DFT results

compound & symmetry & theory & result \\
\hline
orthorhombic Ba5 S1 Se3 Te1 & Imm2 & PBEsol & excess enthalpy over a mechanical mixture of Immm Ba5Se4Te and Immm Ba5S4Te 4.515 meV/atom; directionally averaged hole effective mass (harmonic mean) 0.489 m_0 \\
Ba5Se2S2Te & Immm & HSE06 & excess enthalpy over a mechanical mixture of Immm Ba5Se4Te and Immm Ba5S4Te 9.319 meV/atom \\